Crystal & System & Functional & Remark & Quadrupole coupling C_Q of ¹⁷O [MHz] \\
\hline
amorphous InGaZnO4 of low density (5.24 g/cm³) & O atom (bonded to 1 In, 1 Ga and 1 Zn; 2.83 Å from the defect) at an O vacancy holding one H (charge +1; as H on metal; the missing O was bonded to 2 Ga and 1 Zn; nearest metals Ga at 1.7 Å, Ga at 1.8 Å, Zn at 3.4 Å, Ga at 3.9 Å and In at 3.9 Å) & LAK on r²SCAN geometries & such values missed their lab check; a learned potential made the glass & 4.91 \\